Computed values

With DFT-PBEsol, we obtain for the neutral Y(In) defect in In1 Ni2 Y1 in P6_3/mmc, No. 194 (supercell size: 32 atoms) a density of states within about 0.4 eV of the Fermi level of 0.672 states/eV per atom.
Calculations on the Ni(Fe) defect (next to 4 Al and 8 Fe) in Al1 Fe6 Ga1 in P4/mmm, No. 123 (Ni doping level: 16.7%) with vdW-DF-C09 yield a density of states within about 0.4 eV of the Fermi level of 0.751 states/eV per atom, a spin polarisation near the Fermi level of -43.39 %, a net spin moment of the cell of 11.73 μB and a largest spin moment on one atom of 2.307 μB.
Calculations on the neutral Se(i) defect in Pd3 Se2 in R32, No. 155 (supercell size: 45 atoms) with MS-B86bl yield a density of states within about 0.4 eV of the Fermi level of 0.427 states/eV per atom.
With DFT (r2SCAN), we obtain for the neutral Zn(i) defect in Ga1 Zn1 Zr4 in I422, No. 97 (supercell size: 24 atoms) a density of states within about 0.4 eV of the Fermi level of 0.832 states/eV per atom.
Calculations on the Co(Ni) defect (3-fold site) in Ag1 Ir1 Ni2 O6 in R3, No. 146 (Co doping level: 12.5%) with vdW-DF2 yield a density of states within about 0.4 eV of the Fermi level of 0.710 states/eV per atom, a spin polarisation near the Fermi level of 3.25 %, a net spin moment of the cell of 7.936 μB and a largest spin moment on one atom of 1.003 μB.
With HSEsol, we obtain for B1 Ir4 Mg2 Sc2 in I4/mmm, No. 139 a density of states within about 0.4 eV of the Fermi level of 0.188 states/eV per atom.
Calculations on the N(S) defect (next to 3 Cu and 1 Ge) in Cu2 Ge1 S3 in Imm2, No. 44 (1/15 substitution) with DFT-PBEsol yield a density of states within about 0.4 eV of the Fermi level of 0.220 states/eV per atom.
With DFT-PBEsol, we obtain for the neutral O(i) defect in Ba1 O6 Pt1 Ru1 in P312, No. 149 (supercell size: 27 atoms) a density of states within about 0.4 eV of the Fermi level of 0.453 states/eV per atom, a spin polarisation near the Fermi level of 32.28 %, a net spin moment of the cell of 5.946 μB and a largest spin moment on one atom of 1.200 μB.
With r2SCAN+rVV10+SOC, we obtain for Ge4 Si1 Sn1 in P1, No. 1 a density of states within about 0.4 eV of the Fermi level of 0.034 states/eV per atom.
With DFT-PBEsol, we obtain for In1 S2 Se2 Ta2 in Cm, No. 8 a density of states within about 0.4 eV of the Fermi level of 0.388 states/eV per atom.
With r2SCAN+rVV10+SOC, we obtain for the neutral Vac(Ag) defect (5-fold site) in Ag3 Al4 In1 La2 in P-4m2, No. 115 (supercell size: 30 atoms) a density of states within about 0.4 eV of the Fermi level of 0.462 states/eV per atom.
Calculations on the Ru(Ir) defect in Ir3 O12 Sr5 in P-62m, No. 189 (1/6 substitution) with hybrid DFT (HSE06) (remark: doubtful: the cells may be in different spin or electronic states, so their differences needn't come from the stated change) yield a density of states within about 0.4 eV of the Fermi level of 0.074 states/eV per atom.